Calculated properties

Calculations on a Ga atom (bonded to 5 O at 1.85 to 2.06 Å) in low-density a-InGaZnO₄ (ρ = 4.75 g/cm³) (quenched structure 7, no defects) with LAK on r2SCAN geometries (remark: such values missed their lab check; a learned potential made the glass) yield a ⁷¹Ga quadrupole coupling constant (C_Q) of 8.3 MHz. With r²SCAN, we obtain for a Ga atom (neighbours O at 1.88, 1.88, 1.95 and 2.02 Å; H at 1.71 Å; nearest metal In at 3.01 Å; 1.71 Å from the defect) at an O vacancy holding one H (charge +1; as H on metal; the missing O was bonded to 1 In and 2 Ga; nearest metals Ga at 1.8 Å, In at 2.1 Å, Ga at 2.8 Å, Ga at 3.2 Å and Ga at 3.2 Å) in amorphous indium gallium zinc oxide with an atomic ratio of In:Ga:Zn = 1:3:2 (remark: such values missed their lab check; a learned potential made the glass) a ⁷¹Ga quadrupole coupling constant (C_Q) of 25.1 MHz and an EFG asymmetry parameter η of 0.31. With r²SCAN, we obtain for a Ga atom (bonded to 5 O; 3.26 Å from the defect) at an O vacancy holding one H (charge -1; as H on metal; the missing O was bonded to 3 Ga; nearest metals Ga at 1.7 Å, Ga at 1.9 Å, Ga at 2.3 Å, Ga at 3.4 Å and Ga at 3.6 Å) in Ga₂O₃ (amorphous) (remark: such values missed their lab check; a learned potential made the glass; metals trap two of the electrons, and in HSE06 such forms are almost never as stable as charge +1) a ⁷¹Ga quadrupole coupling constant (C_Q) of -21.1 MHz and an EFG asymmetry parameter η of 0.30. Calculations on a Ga atom (with a share of the trapped electrons; neighbours O at 1.89, 1.92 and 1.94 Å; nearest metal Ga at 2.72 Å; 1.59 Å from the defect) at an O vacancy (charge 0; the missing O was bonded to 1 In and 2 Ga; nearest metals Ga at 1.6 Å, Ga at 1.7 Å, In at 2.2 Å, In at 3.3 Å and Ga at 3.5 Å) in a-In-Ga-O (cation ratio In:Ga = 1:2) with LAK on r2SCAN geometries (remark: such values missed their lab check; a learned potential made the glass) yield a ⁷¹Ga quadrupole coupling constant (C_Q) of -19.9 MHz and an EFG asymmetry parameter η of 0.78. Calculations on a Ga atom (bonded to 4 O; 2.62 Å from the defect) at an O vacancy (charge +2; the missing O was bonded to 1 In and 2 Ga; nearest metals Ga at 2.6 Å, In at 2.7 Å, Ga at 3.1 Å, Ga at 3.3 Å and Zn at 3.4 Å) in amorphous indium gallium zinc oxide with an atomic ratio of In:Ga:Zn = 1:4:1 with HSE06 on r2SCAN geometries (remark: such values missed their lab check; a learned potential made the glass; includes a lasting rearrangement of the glass) yield a ⁷¹Ga quadrupole coupling constant (C_Q) of 18.9 MHz.